DFT results

formula	symmetry	case	method	result
chalcopyrite CuGaSe2	I-42d, No. 122	-	DFT (r2SCAN)	average self-force constant of Cu 65 N/m; average self-force constant of Ga 149 N/m; average self-force constant of Se 146 N/m
Ga4AsP3	P-43m	at 600 K	DFT (r2SCAN)	phonon frequency below which 50% of the heat is carried 60 cm-1; phonon frequency below which 90% of the heat is carried 116 cm-1
YCuO3	Pnma, No. 62	-	DFT (r2SCAN)	Y-projected mean phonon frequency 181 cm-1; Cu-projected mean phonon frequency 273 cm-1; O-projected mean phonon frequency 429 cm-1
Sn2As2Te5	P-3m1, No. 164	hole-type charge carriers	HSE06 with spin–orbit coupling	S (600 K, doping 1e+18 cm⁻³) 80 μV/K; S (600 K, doping 1e+19 cm⁻³) 164 μV/K; S (600 K, doping 1e+20 cm⁻³) 168 μV/K; S (600 K, doping 1e+21 cm⁻³) 62 μV/K
Zn2SiSe4	I-42m, No. 121	hole-type charge carriers	r2SCAN with spin–orbit coupling	S (900 K, doping 1e+18 cm⁻³) 808 μV/K; S (900 K, doping 1e+19 cm⁻³) 610 μV/K; S (900 K, doping 1e+20 cm⁻³) 412 μV/K; S (900 K, doping 1e+21 cm⁻³) 215 μV/K
Gd7YO12	I212121, No. 24	temperature: 600 K	DFT (r2SCAN)	phonon frequency below which 50% of the heat is carried 45 cm-1; phonon frequency below which 90% of the heat is carried 94 cm-1
MnVSbO6	Pbcn, No. 60	-	r2SCAN+U and HSE06	frequency of the highest polar LO mode 877 cm-1
MgCoSiO4	Pnma, No. 62	-	r2SCAN+U	Mg RMS displacement per axis at 0 K 0.050 Å; Co RMS displacement per axis at 0 K 0.040 Å; Si RMS displacement per axis at 0 K 0.040 Å; O RMS displacement per axis at 0 K 0.053 Å